| Compound | Space group | Case | Theory | Remark | Result | measured |
|---|---|---|---|---|---|---|
| tetragonal LiLaIn₆ | P4/mmm | neutral La-on-Li antisite defect (La_Li), 32-atom simulation cell, with respect to the elemental phases | PBEsol | - | formation energy E_f -1.13 eV | - |
| SnGeSeTe | Cm | (010) surface, 8.4 Å film | PBE | doubtful: it includes the strain energy of another functional's geometry | surface energy per unit area 0.13 J/m² | - |
| rutile titania | P4₂/mnm | (100) face, film thickness 13.9 Å | PBE | - | E_vac − E_CBM 5.39 eV | TiO2 (rutile, P42/mnm): electron affinity = 3.9 eV (approximate) |
| 3R-tungsten disulphide | R3m | freestanding sheet, 5 layers thick | r2SCAN+D3(BJ) | - | cleaving energy 0.48 J/m² | - |
| TiBr2Cl2 | P2 | - | PBE+D3(BJ) | - | density ρ 3.399 g/cm³; mean nearest-neighbour distance 2.338 Å; a 6.075 Å; lattice constant b 7.445 Å; lattice constant c 6.238 Å; lattice parameter β (conventional cell) 105.3 ° | - |
| trigonal NbW₃S₇Se | P3m1 | neutral S-on-W antisite defect (S_W) (site 3 of 3), simulation box of 36 atoms | optB88-vdW | doubtful: the average over energy may be far from the value at the Fermi level itself, and can even change the other way | N(E) within ~0.4 eV of EF 0.265 states/eV per atom | - |
| monoclinic ordered Ge₀.₂Si₀.₈ | C2/m | - | PBEsol | - | calculated largest Eg near the Fermi energy 0.475 eV; calculated highest occupied to lowest unoccupied eigenvalue gap 0.475 eV | Ge0.2Si0.8 (alloy, amorphous): optical gap = 1.62 eV (film, hydrogenated (a-Si1-xGex:H), glow discharge) |
| trigonal WCrS₂Se₂ | P3m1 | neutral Cr-on-W antisite defect (Cr_W), 24-atom simulation cell, with respect to the elemental phases | r2SCAN+rVV10 | doubtful: it includes the strain energy of another functional's geometry | formation energy E_f 0.67 eV | - |